Computed values

[r2SCAN+rVV10] WN(10-10) (P-6m2)/SrBi2O4(100) (C2/m) stack: minimum interfacial distance = 3.20 Å, interface dipole (ID) = 1.07 eV
[r2SCAN with HSE06 band edges] ScIr2 on c-BN(001) (remark: this method failed its lab check): Schottky barrier height for electrons = 3.89 eV, Schottky barrier height for holes = 1.89 eV
[r2SCAN+rVV10] Ru(0001) on LiGaO2(010) (β-NaFeO2 structure) (remark: this method failed a lab check: a work of adhesion's change between two substrates): interfacial cleavage energy = 1.73 J m-2, metal–substrate work of adhesion W_a (not exceeding 2σ_metal) = 1.73 J m-2, wetting angle θ = 118 °
[r2SCAN+rVV10 with HSE06 band edges] WSSe/GaTe bilayer (remark: this method failed a lab check: barrier for holes): barrier height for holes going from GaTe to WSSe = -0.404 eV
[r2SCAN+rVV10] Cu(111) (Fm-3m)/Sb2Te3(0001) (R-3m) stack (remark: this method failed a lab check: work of separation): work of separation (WoS) = 1.11 J m-2
[r2SCAN+rVV10] ZnP2(001) (P4_32_12)/HfO2(100) (Pca2_1) stack: work of separation (WoS) = 0.95 J m-2, minimum interfacial distance = 2.03 Å, interface dipole (ID) = -0.27 eV
[r2SCAN+rVV10 with dielectric-dependent hybrid r2SCAN band edges] InAs(110) (F-43m)/CuI(110) (F-43m) heterostructure (remark: not checked against measurements): barrier height for holes going from InAs to CuI = 0.44 eV, barrier height for electrons going from CuI to InAs = -2.21 eV
[r2SCAN+rVV10 with HSE06 band edges] BeSiN2(120) (Pna2_1)/InS(010) (Pnnm) heterostructure: barrier height for holes going from BeSiN2 to InS = -1.77 eV, barrier height for electrons going from InS to BeSiN2 = 2.85 eV